amorphous InGaZnO4, O atom (bonded to 1 In, 2 Ga and 1 Zn; to 1 In and 2 Ga without the defect; 2.91 Å from the defect) at interstitial H (charge -1; as H on metal; nearest metals Zn at 1.7 Å, In at 1.9 Å, Zn at 2.7 Å, In at 2.9 Å and Ga at 3.3 Å)
functional: DFT-r2SCAN
remark: such values missed their lab check; a learned potential made the glass; usually not the lowest form at this charge; includes a lasting rearrangement of the glass
¹⁷O C_Q: 4.04 MHz
asymmetry parameter η of the electric field gradient tensor: 0.48